{"formula": "In₄Al₂PAs₅", "sg": "P3m1", "xc": "PBEsol", "formation energy [eV per atom]": -0.25}
{"formula": "CaBi₂Ta₂O₉", "sg": "I4/mmm", "xc": "PBEsol", "formation energy [eV per atom]": -2.44}
{"formula": "Pb₃Ge₇", "sg": "I4̄m2", "xc": "LDA", "remark": "doubtful: it includes the strain energy of another functional's geometry", "formation energy [eV per atom]": 0.19}
{"formula": "Zr3ScPt4Pd8", "sg": "I4/mmm", "xc": "HSE06", "formation energy [eV per atom]": -1.12}